{"formula": "HgAlAsSe", "sg": "R3m", "xc": "SevenNet-0+D3(BJ) (machine-learned potential)", "elastic constant C44 [GPa]": 15.69, "Poisson's ratio (Hill average)": 0.357, "longitudinal speed of sound in a polycrystal [km/s]": 3.634, "transverse speed of sound in a polycrystal [km/s]": 1.715, "elastic Debye temperature [K]": 195.3}
{"formula": "CsKTl2Pb2", "sg": "P4mm", "xc": "LDA", "elastic constant C44 [GPa]": 4.41, "Poisson's ratio (Hill average)": 0.329, "longitudinal speed of sound in a polycrystal [km/s]": 1.846, "transverse speed of sound in a polycrystal [km/s]": 0.932, "elastic Debye temperature [K]": 93.93}
{"formula": "RuIrNiAl3", "sg": "P3m1", "xc": "PET-OMat-S (machine-learned potential)", "elastic constant C44 [GPa]": 76.57, "Poisson's ratio (Hill average)": 0.299, "longitudinal speed of sound in a polycrystal [km/s]": 5.846, "transverse speed of sound in a polycrystal [km/s]": 3.129, "elastic Debye temperature [K]": 441.1}
{"formula": "Cd5ZnS4Se2", "sg": "P3m1", "xc": "PET-OMAD-S+D3(BJ) (machine-learned potential)", "elastic constant C44 [GPa]": 13.56, "Poisson's ratio (Hill average)": 0.384, "longitudinal speed of sound in a polycrystal [km/s]": 3.998, "transverse speed of sound in a polycrystal [km/s]": 1.738, "elastic Debye temperature [K]": 202.2}